Calculated properties

- ZnInGaO₄ (R3m, no. 160), zinc-site germanium, ordered structure, charge state +2, phonon-carrier scattering neglected, defect concentration 1×10²⁰ cm⁻³, directionally averaged: PBEsol (partly with r2SCAN force constants) + T-matrix and Boltzmann transport (remark: the same calculation in r2SCAN missed its lab check on dopants that give free carriers; the real, disordered material conducts heat much less well) lattice thermal conductivity at 300 K with defect scattering from the mass difference only 23.2 W/(m K)
- decomposition of surface-bound SiH₄ to surface-bound SiH₃ and H on Mo(110) with 3.6 coadsorbed Br atoms per nm², periodic surface cell of 1.12 square nanometres: harmonic transition-state theory on optB88-vdW//rev-vdW-DF2 (remark: the same calculation in rev-vdW-DF2 missed its lab check on clean surfaces' barriers; an adsorbed state may be short-lived; it may split as it lands) log₁₀ of the forward rate constant kf (s⁻¹) at 200 °C 12.4, log₁₀ of the forward rate constant kf (s⁻¹) at 300 °C 12.5, log₁₀ of the forward rate constant kf (s⁻¹) at 400 °C 12.5
- Ni₂Al₃ (P-3m1, no. 164), aluminum-site chlorine, 2d Wyckoff site of Al: DFT (r2SCAN) point-defect relaxation volume from a 180-site supercell calculation 7.0 Å³, shortest defect–Ni distance 2.20 Å, displacement of the Cl defect atom from its site center 0.63 Å, Bader charge of the Cl defect atom -0.81 e
- W (Im-3m, no. 229), one nitrogen atom captured by a single vacancy, equilibrium vacancies, 1 bar N₂, compound formation excluded: RPBE on rescaled r2SCAN geometries (remark: not checked against measurements) common logarithm of the equilibrium N-to-host atom ratio in solid solution at 100 °C -38.5, common logarithm of the equilibrium N-to-host atom ratio in solid solution at 400 °C -23.0, common logarithm of the equilibrium N-to-host atom ratio in solid solution at 800 °C -15.7
- non-crystalline In–Ga–Zn oxide with [In]:[Ga]:[Zn] = 5:1:3, Ga atom (bonded to 4 O; 2.86 Å from the defect) at interstitial H (charge -1; as a hydroxyl; nearest metals Ga at 2.4 Å, In at 2.4 Å, In at 2.7 Å, Ga at 2.9 Å and In at 2.9 Å): LAK on r2SCAN geometries (remark: such values missed their lab check; a learned potential made the glass; the structure isn't a minimum in HSE06; metals trap two of the electrons, and in HSE06 such forms are almost never as stable as charge +1; includes a lasting rearrangement of the glass) C_Q (e²qQ/h) of ⁷¹Ga -17.3 MHz
- the aqueous oxidation of the Si-Si bond of SiH2(OH)-Si(GeH3)3 (a cluster model of SiGe) by H2O2, 3 further explicit waters, etchant at 1 mol/L, an alternative to the lowest path found, multistep oxidation: ωB97M-V/C-PCM//B3LYP-D4 (remark: this method missed its lab check) ΔG‡(25 °C, largest rise from reactants or any earlier minimum) 93.4 kJ/mol
- atomic H adsorbed on AlN(0001), with NH2 on three in four of the top Al atoms and NH3 on the rest, coverage 1.00 per nm²: r2SCAN+rVV10 (remark: the program warned about an electronic state; a self-trapped state could be lower; the gap nearly closes, so it's sensitive to the cell and method; the slab has an unscreened polarization field) shortest H(adsorbate)-N(surface) bond length 1.04 Å
- the gas-phase dissociative electron attachment e⁻ + PtMe3(OH) → PtMe3⁻ + OH: r2SCAN-D4//ωB97X-D3(BJ) (remark: not checked against measurements) minimum energy thermochemically required for the reaction at 0 K 1.32 eV
- Mn-doped (10-13)[1-210] symmetric tilt GB in hcp Ru, on the Ru site under the strongest compression, 1 solute/0.67 nm²: DFT (r2SCAN) (remark: this method missed its lab check) energy of the segregated solute minus that of the solute on a substitutional site in bulk Ru -0.24 eV
- amorphous SiO2 with 4.1 OH per nm², band of the C-C stretch of CH bonded to two C (mixed with the skeletal bend at CH bonded to two C; bend of CH bonded to two C; the 4th highest in wavenumber of 4 such; one mode per cell) at the reacting site after the step O-H* + SiPh(OMe)3 → O-SiPh(OMe)2* + MeOH, 1.5 nm² cell: DFT (PBEsol) (remark: such values missed their lab check in r2SCAN+rVV10; one small patch, and a learned potential made the glass; the product may have lower forms) harmonic wavenumber 1028 cm⁻¹
- SiF₂ on beta-Si₃N₄ (0001) having 6.0 NH₂/nm² plus 6.0 NH/nm², coverage 0.67 per nm², reacted: SiNH2F2 (with NH2 from the surface, on Si): HSE06-D3//r2SCAN+rVV10 (remark: not checked against measurements; other products may be lower) reactive adsorption energy from the gas (negative if exothermic) -1.95 eV
- O_ad on the (111) face of Cu, 2.0 oxygen atoms per square nanometre, energetically most favourable site: rev-vdW-DF2 max. host atom displacement 0.13 Å, lattice distortion energy of the host 0.13 eV
- Br⁻ + TaClBr⁺ ion-pair channel of gas-phase TaClBr₂ under electron impact: PBE0-D3(BJ)//ωB97X-D3(BJ) (remark: not checked against measurements; a ground state's spin is unsure) minimum energy thermochemically required for the reaction at 0 K 8.48 eV
- Pt (Fm-3m, no. 225), freestanding NW (wire axis ∥ [110], D = 1.95 nm), 55 atoms/cell: r2SCAN on rescaled PBEsol geometries (remark: not checked against measurements) E − E_bulk per atom at 0 K 0.369 eV per atom, surface excess energy based on nominal area at 0 K 1.89 J/m2
- β-Ga₂O₃, oxygen-site carbon neighboring oxygen-site nitrogen, charge 0, spin 1/2, on the O site with 3 Ga at a mean 1.87 Å and the O site with 3 Ga at a mean 1.87 Å, about Cs symmetry, nucleus: Ga with 3 O at 1.83 to 1.86 Å and 1 C at 2.05 Å, 2.05 Å from the atom with the most spin, mean of 2 alike: PBEsol on HSE06 geometries (remark: this charge is never the stable one) nuclear quadrupole coupling constant (NQCC) of gallium-69 -22.2 MHz, Voronoi atomic spin population ρ 0.071 electrons
- gas-phase reaction YCl2(OSiMe3) → YCl2 + OSiMe3: ωB97M-V//PBE0-D3(BJ) (remark: not checked against measurements) reaction enthalpy for bond cleavage at 298 K 564.7 kJ/mol, Gibbs energy change on reaction at 298 K and 1 bar 517 kJ/mol, Gibbs energy change on reaction at 500 K and 1 bar 481 kJ/mol, Gibbs energy change on reaction at 700 K and 1 bar 445 kJ/mol